compound, symmetry, case, functional, result
Al(hfac)Cl2 adsorbed on Al/Cu-terminated η2-CuAl(001) (axes b < c < a), -, hfac: hexafluoroacetylacetonate, rev-vdW-DF2, nearest surface Cu distance from adsorbate Al 2.69 angstrom; minimum Al(ads)-Al(surf) bond distance 2.80 angstrom; nearest surface Al distance from adsorbate Cl 2.25 angstrom; nearest surface Al distance from adsorbate O 1.84 angstrom; nearest surface Al distance from adsorbate C 2.18 angstrom; max. Al-Cl bond length (adsorbate) 2.56 angstrom
orthorhombic hafnium(IV) oxide (HfO2), Pca2_1, "polar orthorhombic structure with a > c > b, pulled along [001], all other stress components relaxed to zero", r²SCAN, "ε_trans (⊥ load, ⊥ [100]) at ε_axial = +1% -0.3 %; ε_trans (⊥ load, ⊥ [100]) at ε_axial = +2.5% -0.7 %; ε_trans (⊥ load, ⊥ [100]) at ε_axial = +5% -1.4 %; ε_trans (⊥ load, ⊥ [100]) at ε_axial = +7.5% -2.3 %; ε_trans (⊥ load, ⊥ [100]) at ε_axial = +8.8% -2.8 %; ε_trans (⊥ load, ⊥ [100]) at ε_axial = +9.1% -3.0 %"